Compound & Case & Theory & Remark & Result \\
\hline
the reaction Ru(CH2CHCHCH2)(PhEt)* → Ru(CH2CHCHCH)(PhEt)* + H* on Ru(0001) precovered with 5.0 O per nm² & 1.59 nm² cell, PhEt: ethylbenzene & harmonic transition-state theory on rev-vdW-DF2 & this method missed its lab check on clean surfaces' barriers; a pose with a barely broken bond is lower; an adsorbed state may be short-lived; may be too fast, as any rise to the separated fragments isn't counted & log10 of the forward rate constant in s⁻¹ at 200 °C 7.7; log10 of the forward rate constant in s⁻¹ at 300 °C 8.7; log10 of the forward rate constant in s⁻¹ at 400 °C 9.4 \\
amorphous ternary oxide containing indium and gallium in a mole ratio of 1 to 1 & O vacancy with one H 3.2 Å away (charge 0; as H on metal; the missing O was bonded to 1 In and 2 Ga; the metals nearest to the vacant site are In at 1.6 Å, Ga at 2.0 Å, Ga at 2.7 Å, Ga at 3.5 Å and In at 3.7 Å) & LAK on r²SCAN geometries & not checked against measurements; a learned potential made the glass; this form is never the stable one in HSE06 & standard deviation of the complete electron paramagnetic resonance line shape from hyperfine coupling to indium, gallium and hydrogen nuclei 521.9 mT; root-mean-square width of the entire electron spin resonance spectrum arising from indium, gallium and hydrogen hyperfine interactions (neglecting the nucleus that broadens it most) 8.2 mT; spin PR (fraction of the ~180-atom supercell) 0.029 \\